First-principles data

We ran r2SCAN meta-GGA on PdInPb (F-43m) and found that its ρ_calc is 10.02 g/cm3, its decomposition energy (negative if stable) is 55 meV per atom, its cohesive energy of the solid is 3.44 eV atom⁻¹ and its DOS at EF is 0.37 per eV per atom.
We ran r2SCAN meta-GGA on Li2TaSbO6 (P-1) and found that its ρ_calc is 5.89 g/cm3, its decomposition energy (negative if stable) is 39 meV per atom and its cohesive energy of the solid is 5.43 eV atom⁻¹.
We ran r2SCAN meta-GGA on Li2Sn2Te3 (R-3m) and found that its ρ_calc is 5.23 g/cm3, its decomposition energy (negative if stable) is 40 meV per atom and its cohesive energy of the solid is 2.98 eV atom⁻¹.
When Rb2NaSbF6 (Fm-3m) is calculated with r2SCAN meta-GGA, the ρ_calc is 4.08 g/cm3, the decomposition energy (negative if stable) is 73 meV per atom and the cohesive energy of the solid is 3.82 eV atom⁻¹.
When TiTa6W (Pm-3) is calculated with r2SCAN+rVV10, the ρ_calc is 15.41 g/cm3, the decomposition energy (negative if stable) is 53 meV per atom, the cohesive energy of the solid is 7.90 eV atom⁻¹ and the DOS at EF is 0.56 per eV per atom.
We ran r2SCAN meta-GGA on ordered Ba0.5Ca0.5TiN2 (P4mm) and found that its ρ_calc is 4.63 g/cm3, its decomposition energy (negative if stable) is 49 meV per atom and its cohesive energy of the solid is 5.61 eV atom⁻¹.
We ran r2SCAN+rVV10 on La2ZnAs4 (P-4m2) and found that its ρ_calc is 6.45 g/cm3, its cohesive energy of the solid is 4.29 eV atom⁻¹ and its DOS at EF is 0.263 per eV per atom.
When NaAl2B4 (Immm) is calculated with DFT (PBEsol), the ρ_calc is 2.86 g/cm3 and the DOS at EF is 0.13 per eV per atom.
When CaLaPdH5 (I4mm) is calculated with r2SCAN meta-GGA, the ρ_calc is 5.11 g/cm3, the decomposition energy (negative if stable) is 27 meV per atom, the cohesive energy of the solid is 3.36 eV atom⁻¹ and the DOS at EF is 0.10 per eV per atom.
We ran r2SCAN meta-GGA on CuBe3 (I4/mmm) and found that its ρ_calc is 4.29 g/cm3, its decomposition energy (negative if stable) is 58 meV per atom and its DOS at EF is 0.16 per eV per atom.
When BaPtP (P-6m2) is calculated with r2SCAN+rVV10, the ρ_calc is 8.41 g/cm3, the decomposition energy (negative if stable) is 77 meV per atom, the cohesive energy of the solid is 5.14 eV atom⁻¹ and the DOS at EF is 0.45 per eV per atom.
We ran r2SCAN meta-GGA on WPt (P4/mmm) and found that its ρ_calc is 20.58 g/cm3, its decomposition energy (negative if stable) is 97 meV per atom, its cohesive energy of the solid is 6.99 eV atom⁻¹ and its DOS at EF is 0.70 per eV per atom.
We ran r2SCAN meta-GGA on YbGaAl (P6_3mc) and found that its ρ_calc is 7.31 g/cm3, its cohesive energy of the solid is 3.39 eV atom⁻¹ and its DOS at EF is 0.487 per eV per atom.
We ran r2SCAN+rVV10 on RbTaO2Cl2 (P4/mmm) and found that its ρ_calc is 4.83 g/cm3, its decomposition energy (negative if stable) is 78 meV per atom and its cohesive energy of the solid is 5.43 eV atom⁻¹.
We ran r2SCAN+rVV10 on cuprous chloride (I4/m) and found that its ρ_calc is 3.74 g/cm3 and its cohesive energy of the solid is 3.23 eV atom⁻¹. In the lab, CuCl (F-43m) shows a cohesive energy of 143 kcal/mol, or 3.1 eV per atom. In the lab, CuCl (cubic, F-43m) shows a density of 4.14 g/cm³ (298 K).
When Sc3SnB (Pm-3m) is calculated with DFT (PBEsol), the ρ_calc is 4.50 g/cm3 and the DOS at EF is 0.29 per eV per atom.